Simulation summary

- Mn4Si7 in P-4c2: r²SCAN heat of formation -0.2 eV atom⁻¹ [observed: formation enthalpy = -73.7 kcal/mol (tetragonal, 298 K)]
- ScGa2 in Cmmm: r2SCAN+rVV10 heat of formation -0.6 eV atom⁻¹
- CuPt2Te6 in P-31m: r2SCAN+D4 heat of formation -0.3 eV atom⁻¹
- gadolinium beryllium silicide Gd2BeSi3 in Fmmm: r²SCAN heat of formation -0.7 eV atom⁻¹
- nickel rhodium germanide Ni3RhGe4 in Pm: r²SCAN heat of formation -0.3 eV atom⁻¹
- strontium rhodium aluminum silicide SrRhAl4Si2 in P4/mmm: r²SCAN heat of formation -0.6 eV atom⁻¹
- lithium calcium copper nitride LiCa2CuN2 in P42/mnm: r²SCAN heat of formation -0.8 eV atom⁻¹
- intermetallic ThZn3Ga in I4mm: r²SCAN heat of formation -0.4 eV atom⁻¹
- La3WSi6O18 in P3: r²SCAN heat of formation -3.1 eV atom⁻¹
- sodium manganese chromium oxide Na2MnCr2O6 in C2/m: r2SCAN+U heat of formation -2.2 eV atom⁻¹
- θ-Ni2Si: r²SCAN heat of formation -0.5 eV atom⁻¹ [observed: Ni2Si (anti-PbCl2 type, low-temperature form, Pnma): formation enthalpy = -132 kJ/mol (298 K)]
- ordered ZnTe0.875Se0.125 in F-43m: r2SCAN+rVV10 heat of formation -0.6 eV atom⁻¹
- barium platinum zinc arsenide Ba3Pt2Zn2As4 in C2/m: r²SCAN heat of formation -0.9 eV atom⁻¹
- La11Au12GeBi16 in P1: HSEsol heat of formation -0.9 eV atom⁻¹
- copper mercury aluminum sulfide CuHg2AlS4 in I-42m: HSE heat of formation -0.6 eV atom⁻¹
- rhodium aluminum silicide Rh5Al2Si in Pbam: r²SCAN heat of formation -0.9 eV atom⁻¹